With DFT-PBEsol, we obtain for a single Ag adatom at an A step (with a square microfacet) of Ir(111) an energy at the step's foot relative to the terrace of -0.782 eV.

Calculations on Sb-site O in GaSb (gallium(III) antimonide) (net spin 0 μB at charge +1 and 1 μB at charge 0) with HISS (remark: one charge is never the lowest (negative U); this method missed its lab check) yield a transition level above valence band (+1/0) of 0.69 eV and a transition level below conduction band (+1/0) of 0.39 eV.

Calculations on Ga on Si's site next to interstitial K in alpha-quartz SiO2 (space group P3221) (charge +1, spin 1/2, about C1 symmetry, nucleus: Ga with 4 O at 1.75 to 1.93 Å, part of the defect, 1.93 Å from the atom with the most spin) with PBEsol on HSE06 geometries (remark: HSE06, which gave the structure, may spread the hole too far) yield a quadrupole coupling eQVzz/h of ⁶⁹Ga of 46.6 MHz and a net spin on the atom (in its Voronoi cell) of -0.007 electrons.

Calculations on bilayer WSSe at the midpoint between AbA/BcB and AbA/CaC stacking (bottom layer S-W-Se, top layer Se-W-S, read upward) (at -4% biaxial strain, sites lettered from the bottom, anions in capitals) with HSE06-D3(BJ) on r2SCAN+rVV10 geometries (remark: not checked against measurements; sensitive to the layer spacing, which this method didn't relax) yield an energy relative to AbA BcB stacking of 22.66 meV per unit cell.

With rev-vdW-DF2 on r2SCAN+rVV10 geometries, we obtain for the reaction Si-Si + NH3 → Si-NH2 + H-Si of one molecule with one Si-Si bond in silicon-rich amorphous SiN:H network in which H makes up 13% of the atoms (Si52N56H16 cell) (mean over 3 typical bonds) (remark: barely checked against measurements; the glass is a bond-switching model; probably about 0.2 eV too low, to judge by coupled cluster on molecules; many such bonds gave no path; at some sites a higher saddle may lie on the way) a transition-state energy (relative to the free gas and the empty glass) of 2.50 eV.

With optB88-vdW//rev-vdW-DF2, we obtain for the reaction Ni(CH3N(CH3)CH2CHN(CH3)CH3)Cl2* → NiCl2* + CH3N(CH3)CH2CHN(CH3)CH3* on Ni/Si-terminated NiSi(010) (axes b < a < c) (remark: this method puts whole depositions too far uphill) a reaction energy (each species adsorbed separately) of -0.84 eV.

Calculations on cubic CaO (calcia) (space group #225) (in tension along [100], other stresses relaxed) with DFT-PBEsol (remark: not checked against measurements; in r2SCAN an instability sets in before the peak) yield an engineering tensile strain at the peak stress of 17.5 %.

With PBEsol ΔSCF on r2SCAN+rVV10 geometries, we obtain for a Mg atom (bonded to 6 C, and to 2 F of the surface) of intact adsorbed MgCp2 on amorphous Al2O3 with 7.2 F atoms/nm² (coverage 0.90 per nm²) (remark: not checked against measurements; one small patch, and a learned potential made the glass; the surface is metastable, as it has a lower form; partly dissociated, with a bond stretched by over 18%; a bond of the surface opens) a core-level Mg 2p3/2 binding-energy shift (relative to Mg bonded to 10 C in gaseous MgCp2) of 0.79 eV.

Calculations on the reaction Hf(N(CH3)2)2(Cp)* → Hf(N(CH3)2)(Cp)* + N(CH3)2* on Si-terminated HfSi(210) (axes b < c < a) with harmonic transition-state theory on RPBE//rev-vdW-DF2 yield a log10 of the forward rate constant in s⁻¹ (200 °C) of 4.5, a log10 of the forward rate constant in s⁻¹ (300 °C) of 6.1, a log10 of the forward rate constant in s⁻¹ (400 °C) of 7.2 and a log10 of the backward rate constant in s⁻¹ (300 °C, per site at unit coverages) of 3.7.

With LAK on r2SCAN geometries, we obtain for an O atom (bonded to 1 In and 2 Ga; 3.55 Å from the defect) at an O vacancy with one H 2.7 Å away (charge -1; as H on metal; the missing O was bonded to 1 In and 2 Zn; the metals nearest to the vacant site are Zn at 1.2 Å, Zn at 1.8 Å, In at 2.3 Å, Ga at 2.9 Å and Ga at 2.9 Å) in am-InGaZnO4 (remark: such values missed their lab check; a learned potential made the glass; metals trap two of the electrons, and in HSE06 such forms are almost never as stable as charge +1) a quadrupole coupling C_Q of ¹⁷O of 5.04 MHz.

With r2SCAN with semicore states, we obtain for a Ga atom (bonded to 4 O at 1.85 to 1.92 Å) in amorphous In-Ga-Zn-O (In:Ga:Zn = 2:1:2) (defect-free, quenched sample 7) (remark: such values missed their lab check; a learned potential made the glass) a quadrupole coupling C_Q of ⁷¹Ga of 9.6 MHz.

Calculations on Nb in place of one Ni atom 5.2 Å below the ferromagnetic Ni(100) surface with BEEF-vdW on rescaled rev-vdW-DF2 geometries (remark: the same calculation in rev-vdW-DF2 missed its lab check on pure metals) yield a substitution energy (Nb taken from solid Nb, Ni returned to ferromagnetic solid Ni) of -0.68 eV.

Calculations on an S atom (bonded to H and C, and to 2 W of the surface) of intact adsorbed BuSH on adsorbate-free W (110) facet (coverage 0.88 per nm²) with RPBE ΔSCF on r2SCAN+rVV10 geometries (remark: not checked against measurements; at best metastable, as a reacted form is lower) yield a core-level S 2p3/2 binding-energy shift (relative to S bonded to H and C in gaseous BuSH, after adding the adsorbate-free surface's work function) of -0.27 eV.

With LAK on r2SCAN geometries, we obtain for a Ga atom (bonded to 5 O at 1.85 to 2.06 Å) (the lower in coupling of 2 such) in In-Ga-O in the amorphous phase (In:Ga at. ratio 1:2) (defect-free, quenched sample 5) (remark: such values missed their lab check; a learned potential made the glass) a quadrupole coupling C_Q of ⁷¹Ga of -21.4 MHz.

With HSE06 ΔSCF on r2SCAN geometries, we obtain for Al-site Hf neighboring Al-site Sc in AlN (aluminium nitride) (charge +1, atom: N with 2 Al at 1.88 to 1.89 Å, 1 Hf at 2.01 Å and 1 Sc at 2.10 Å, 2.0 Å from the defect) (remark: such values missed their lab check) a core-level N 1s binding-energy shift (relative to the perfect crystal) of 0.48 eV.

With r2SCAN with semicore states, we obtain for an O atom (bonded to 2 In and 2 Zn at 2.04 to 2.22 Å) in amorphous In-Ga-Zn-O (In:Ga:Zn = 1:1:4) (defect-free, quenched sample 5) (remark: such values missed their lab check; a learned potential made the glass) a quadrupole coupling C_Q of ¹⁷O of -2.73 MHz.